Computed values

Q: What does DFT (r2SCAN) give for Ca3NbO5 [#2]?
A: The net spin moment is 0.0 μB per atom.

Task: estimate the DFT (r2SCAN) result for Fe7Al8 [#65].
Answer: calculated band gap 0.0 eV

Task: estimate the r2SCAN+rVV10 result for La2SnO5 [#164].
Answer: net spin moment 0.0 μB per atom

Task: estimate the DFT (r2SCAN) result for Mn3BSb [Pm-3m].
Answer: volume per atom 15 Å^3/atom